When orthorhombic HoNiPb$_5$ intermetallic (Cmcm) is calculated with r²SCAN, the average volume per atom is 27.2 Å³ per atom.